Computed values

formula	symmetry	system	theory	result
monoclinic Be3Cu2Te4	Pm, #6	-	r²SCAN+rVV10	crystallographic density D_x 5.71 g/cc; atomization energy per atom 3.57 eV/atom
orthorhombic FeOBr (iron(III) oxide bromide)	Pmmn, #59	-	r²SCAN+U	G-modulus 20 GPa; Young modulus 49 GPa
CaC6	P6/mmm	-	r2SCAN	ΔH_f -0.06 eV/atom
trigonal MnNi2S3	P-3m1, #164	-	r2SCAN	largest atom-resolved magnetic moment 4.17 μ_B; saturation magnetic polarisation J_s 0.00 T; energy by which FM order is favored over the best competing order -275 meV per magnetic atom
rhombohedral Ni3CoGdCa	R3m, #160	-	r2SCAN	magnetic moment per atom 0.85 μ_B/atom
cubic GaPtNb	F-43m, #216	-	r²SCAN with the gap of HSE06, with independent particles	365 nm k value of the film 3.82; optical constant n of the film at a wavelength of 365 nm 2.06
tetragonal Zn5Ru	I4, #79	-	r2SCAN	calculated bandgap 0.00 eV
hexagonal In3RhRuNiZr3	P-6, #174	(10-10) surface plane, spin polarisation off	r2SCAN	surface energy σ 1.58 J/m^2